Calculated properties

Calculations on the (140) facet of potassium sulfide (K$_2$S) (space group Amm2) with DD-RSH-CAM, as a correction to r²SCAN+rVV10 yield an ionisation energy by DD-RSH-CAM of 3.97 eV and an electron affinity by DD-RSH-CAM of -0.55 eV.

With DD-RSH-CAM, as a correction to r²SCAN+rVV10, we obtain for the (11-22) surface of Na2Te (space group P63/mmc) (against: water) an ionisation energy by DD-RSH-CAM of 5.67 eV and an electron affinity by DD-RSH-CAM of 2.17 eV.